Calculated properties

When the aqueous cleavage of the Si-N bond of Si(OH)3-NHSiH3 (a cluster model of silicon nitride) by F⁻ (3 further explicit waters, etchant at 1 mol/L, associative path) is calculated with DLPNO-CCSD(T)/CBS//B3LYP-D4 plus ωB97M-V/SMD solvation (remark: this method missed its lab check), the relative Gibbs energy of TS4 (Si-N bond breaking, 25 °C, separated reactants set to zero) is 51.6 kJ mol⁻¹ and the relative free energy of the product complex (PC) at 25 °C, with the sum of the isolated reactants set to zero is -2.4 kJ mol⁻¹.
We ran DFT (r2SCAN) on cleavage fracture on a (111) plane decorated with Pd_Al substitutional defects in Al (#225) (Pd coverage 3.63 atoms nm⁻² or 1 per 4 primitive 1×1 cells, no net cell charge, cleavage through a 2.30 Å interlayer gap) (remark: not checked against measurements) and found that its ideal work of separation to form two relaxed surfaces is 1.837 J/m^2.
When the reaction C2H5* → C2H5(g) (desorption of a radical) at a surface Ga atom at the trench's edge on otherwise clean GaAs(001)-β2(2×4) surface (one As neighbor left uncapped, A_cell = 2.55 nm²) is calculated with RPBE//r²SCAN+rVV10 (remark: not checked against measurements), the energy change on desorption is 0.91 eV.
We ran PBE0-D3(BJ)//ωB97X-D3(BJ) on the gas-phase ion-pair formation e⁻ + RuClBr → RuBr⁺ + Cl⁻ + e⁻ (remark: not checked against measurements) and found that its thermochemical reaction threshold ΔE(0 K) is 8.45 eV.
When the reaction Hf(OiPr)4 → C12H27HfO4* + H* (by C-H scission; Hf(OiPr)4 = tetraisopropoxohafnium) on clean (001) surface of C54-type TiSi2 (supercell area 1.57 nm², p_gas = 10 Pa) is calculated with transition-state theory on rev-vdW-DF2//r²SCAN+rVV10 (remark: this method missed its lab check on sticking probabilities; assumes that the H is carried off; includes a rearrangement of the surface; the slab has a lower form; with estimated vibrations), the log10 of the net rate per site in s⁻¹ at 150 °C, ignoring competing reactions is 1.3, the log10 of the net rate per site in s⁻¹ at 250 °C, ignoring competing reactions is 3.3, the log10 of the net rate per site in s⁻¹ at 350 °C, ignoring competing reactions is 3.9 and the log10 of the net rate per site in s⁻¹ at 450 °C, ignoring competing reactions is 4.0.
When a Zn atom (bonded to 4 O; to 5 O without the defect; 3.70 Å from the defect) at an O vacancy holding one H (charge -1; as H on metal; the missing O was bonded to 3 In and 1 Zn; nearest metals In at 1.7 Å, In at 2.1 Å, In at 2.5 Å, In at 2.7 Å and Zn at 3.7 Å) in amorphous mixed oxide of indium, gallium and zinc in the atomic proportions 3:1:2 is calculated with DFT (r2SCAN) (remark: such values missed their lab check; a learned potential made the glass; it may ionize in a larger cell; metals trap two of the electrons, and in HSE06 such forms are almost never as stable as charge +1), the C_Q (e²qQ/h) of ⁶⁷Zn is -16.1 MHz and the electric field gradient asymmetry parameter is 0.86.
When H interstitial in low-density amorphous InGaZnO4 (5.24 g/cm³) is calculated with hybrid DFT (HSE06) (remark: a learned potential made the glass; not checked against measurements; the RPA puts such levels lower in energy; some of its traps are shallow in r2SCAN, and may ionise in a larger cell), the standard deviation over sites of the Fermi level at which charge states +1 and -1 have equal formation energy is 0.23 eV and the σ[ε(+1/-1)] over sites, any downhill hops included for each charge state is 0.21 eV.
We ran r²SCAN + T-matrix and Boltzmann transport on substitutional Pd in diamond cubic Si (1e20 neutral defects per cm³ at 300 K, in the relaxation time approximation) (remark: this method missed its lab check; rough, as its electronic state depends on the k-points; rough, as an atom is too loosely held to be harmonic) and found that its frequency below which phonons carry 50% of the heat is 5.0 THz and its phonon mean-free-path threshold below which 50% of heat conduction occurs is 26 nm.
We ran r²SCAN on r²SCAN+rVV10 geometries on a Si atom (bonded to H and 3 Cl, and to O and Ir of the surface) of intact adsorbed SiHCl3 on Ir(111), with a quarter layer of O in fcc hollows (2×2) (coverage 0.98 per nm²) (remark: partly dissociated, with a bond stretched by over 18%; at best metastable, as a reacted form is lower) and found that its ground-state Bader charge of Si is 2.60 e, its Si Bader charge (core-hole state, incl. hole charge) is 1.75 e and its ΔN_Bader of the adsorbate (core-hole state minus ground state, overestimates charge transfer) is 1.07.
We ran ωB97M-V/C-PCM//B3LYP-D4 on the aqueous reaction H2SO4 + Zn(OH)(OZn(OH)(H2O)2)(H2O)2 → Zn(OH)(OS(O)2(OH))(H2O)2 + Zn(OH)2(H2O)2 (1 molar in pure water, molecules treated as undissociated, explicit solvent omitted) (remark: checked against only a few measurements) and found that its Gibbs free energy of reaction at 25 °C is -47.1 kJ mol⁻¹.
We ran RPBE on a single Zr adatom on the Si/Zr-terminated surface of the CuAl2-type Zr2Si(101) slab (ideal bulk truncation, energetically most favorable termination) (remark: the same calculation in r2SCAN missed its lab check on pure metals' adatoms; uses lower magnetic states in which it wasn't relaxed; this ideal face wouldn't be stable in equilibrium) and found that its migration energy Em for motion along [-1-11] is 1.61 eV, its E_f + Em, diffusion ∥ [-1-11], stoichiometric, 300 °C is 2.24 eV, its diffusion barrier Em perpendicular to [-1-11] is 2.12 eV and its ΔEf + ΔEm for diffusive transport perpendicular to [-1-11], stoichiometric crystal at 300 °C is 2.76 eV.
We ran DD-r²SCAN on an interstitial C atom in beta-Ga2O3 (net magnetization 0 μB (q = +2), 1 μB (q = +1)) (remark: one charge is never the lowest (negative U); the host also self-traps holes; from an extrapolated curve; such barriers missed their lab check, and real ones can be far lower) and found that its Marcus barrier for valence-band hole capture by the +1 charge state is 1.35 eV.
When the reaction [I]* + HfCp(NMe2)3 → NMe2* + [I]Hf(C5H5)(NMe2)2 (HfCp(NMe2)3 = (cyclopentadienyl)tris(dimethylamido)hafnium) at a full inhibitor layer of iodoethane (bound by EtI → C2H5* + I*; 1.7 per nm²), less one molecule per cell, on amorphous HfO2 with 6.7 OH per nm² (1.19 nm² cell) is calculated with optB88-vdW//r²SCAN+rVV10 (remark: not checked against measurements; one patch of a glass that a learned potential made), the transition-state energy relative to the separated reactants is 0.16 eV and the reaction barrier from the adsorbed state is 1.71 eV.
When a substrate-free Hf0.5Zr0.5O2 film 8 cation layers thick, cut parallel to the (110) plane of the monoclinic P21/c crystal (cations ordered in alternating Hf and Zr planes, 3 H2O per surface, in-plane cell area 38 Å²) is calculated with r²SCAN+rVV10 (remark: not checked against measurements; sensitive to the arrangement of H), the (d_1,2 − d_bulk)/d_bulk for cation planes numbered from the face with higher E_vac is 3.6 %, the (d_2,3 − d_bulk)/d_bulk for cation planes numbered from the face with higher E_vac is -2.0 %, the (d_3,4 − d_bulk)/d_bulk for cation planes numbered from the face with higher E_vac is 2.0 %, the (d_4,5 − d_bulk)/d_bulk for cation planes numbered from the face with higher E_vac is -1.0 %, the (d_5,6 − d_bulk)/d_bulk for cation planes numbered from the face with higher E_vac is 2.1 % and the (d_6,7 − d_bulk)/d_bulk for cation planes numbered from the face with higher E_vac is -2.0 %.
When antipolar orthorhombic (Pbca) ZrO2 with Mg on 3.12% of the cation sites and compensating vacancies on 1.56% of the O sites (clamped to the polar phase's (111) plane at -1% biaxial strain, in its own lowest orientation, one quasi-random Zr31MgO63 cell) is calculated with r²SCAN+rVV10, the effective coordination number around Mg is 5.8, the average bond distance of Mg to its bonded neighbors is 2.123 Å, the effective coordination number around Zr is 6.8, the average bond distance of Zr to its bonded neighbors is 2.141 Å, the effective coordination number around O is 3.4 and the average bond distance of O to its bonded neighbors is 2.139 Å.
When the all-(111) fcc Ir/rock-salt TaN/fcc Ir junction with 11 atomic planes of Ta-terminated TaN (bottom-up layer order, 4:3:4 surface meshes in the common cell, largest strain 0.7%, in-plane misorientation of close-packed rows 30° between layers 1 and 2 and 30° between layers 2 and 3, twinned electrodes) is calculated with r²SCAN + Landauer transport (remark: this method missed its lab check on sharp joins of pure metals; an idealized interface), the RA product is 1.76 fΩ m², the mean electron reflection probability is 76.8 % and the specific Landauer conductance (per unit area) is 0.4369 ×10¹⁵ S/m².
We ran TASK on r²SCAN geometries on In-site-doped In2O3 (Ia-3) with [Sn]/([Sn] + [In]) = 1.56% (4.8×10²⁰ cm⁻³) (ordered array of neutral impurities, 6 nearest-neighbor O, pure host's r2SCAN lattice, local symmetry -3, spin-orbit coupling neglected) (remark: not checked against measurements; another form is close in energy, and other methods may prefer it) and found that its VBM shift upon doping, with host-core alignment is -0.016 eV, its Bloch spectral weight of the VB edge is 96 %, its proportion of the VBM wavefunction residing on Sn is 0.0 %, its ΔE_CBM (doped minus undoped, host cores aligned) is -0.070 eV, its band-unfolding weight of the CBM state is 99 % and its Sn character at the bottom of the conduction band is 1.5 %.
When the Si(NHSiH3)(OH)2-NHSiH3 + H3PO4 reaction in water (Si–N bond breaking, silicon nitride cluster model) (3 additional explicit water molecules, 1 M etchant, associative mechanism) is calculated with PBE0-D3(BJ)/SMD//B3LYP-D4 (remark: this method missed its lab check; ωB97M-V's Si-N barriers are far below those from measured etch rates), the effective activation Gibbs energy at 25 °C (maximum rise above the lowest preceding minimum, reactants included) is 41.2 kJ mol⁻¹ and the log₁₀(k_TST/s⁻¹) per bond (25 °C, [etchant] = 1 M) is 5.6.
We ran r²SCAN-D4//ωB97X-D3(BJ) on gas-phase dissociative attachment (e + MgH(NH2) → NH2 + MgH⁻) (remark: not checked against measurements) and found that its thermochemical reaction threshold ΔE(0 K) is 2.66 eV.
We ran hybrid DFT (HSE06) on a complex of a P-on-Si substitution and a F-on-O substitution in α-quartz SiO2 (#154) (charge +1, spin 1/2, about C1 symmetry, nucleus: O with 1 P at 1.55 Å and 1 Si at 1.68 Å, 1.55 Å from the atom with the most spin) (remark: this charge is never the stable one) and found that its ¹⁷O HFC principal value Aii (lowest in magnitude) is -17.7 MHz, its ¹⁷O principal hyperfine coupling constant (middle by magnitude) is -19.2 MHz, its largest-magnitude principal value of the ¹⁷O hyperfine tensor is -77.9 MHz and its A_iso^core(¹⁷O) is 15.3 MHz.
We ran RPBE//r²SCAN+rVV10 on a neutral P atom on Ge's site in H-covered Ge(001)-2×1 (in-plane supercell area 1.28 nm²) (remark: r2SCAN+rVV10 missed its lab check) and found that its surface-layer segregation energy, referenced to the ninth layer, negative if favourable is -0.21 eV, its E(layer 2) − E(layer 9) is -0.23 eV, its energy of the atom in the third layer between the dimer rows relative to the ninth layer is 0.10 eV, its segregation energy from the ninth to the third atomic layer (under a dimer row), negative if favourable is -0.26 eV, its segregation energy to the 4th atomic layer from the 9th, between the dimer rows (negative = energetically favored) is 0.02 eV and its segregation energy from the ninth to the fourth atomic layer (under a dimer row), negative if favourable is -0.16 eV.
We ran DFT (LDA) on the layered Ruddlesden-Popper perovskite Sr2TiO4 ((001) film at +3% biaxial strain, space group Aea2, the ideal Ruddlesden-Popper cell's axes a ≤ b, single domain at 0 K and fixed strain) (remark: the same calculation in r2SCAN+rVV10 missed its lab check; functionals give different space groups; the cell is polar, so this may be a frozen ferroelectric's response) and found that its smallest principal value of the zero-frequency dielectric tensor is 15.9, its second-largest principal static dielectric constant is 77.2 and its static dielectric constant κ along the highest-permittivity principal axis is 110.
When gaseous Ni(MeCp)2⁺ (doublet, cation of: bis(methylcyclopentadienyl)nickel) is calculated with ωB97X-D3(BJ), the Ni partial atomic charge (Hirshfeld) is 0.23 e, the Hirshfeld charge on each methylcyclopentadienyl ligand is 0.38 e, the Hirshfeld atomic spin population of nickel is 0.68 and the Hirshfeld spin population on each methylcyclopentadienyl ligand is 0.16.
We ran harmonic transition-state theory on rev-vdW-DF2 on the reaction Al(CH3)Br* → AlBr* + CH3* on Al-terminated γ-TiAl(110) (remark: this method missed its lab check on barriers) and found that its log10 kf(200 °C) in s⁻¹ is 7.9, its log10 kf(300 °C) in s⁻¹ is 8.6, its log10 kf(400 °C) in s⁻¹ is 9.1 and its log10 kb (s⁻¹ per site, unit coverages) at 300 °C is 11.4.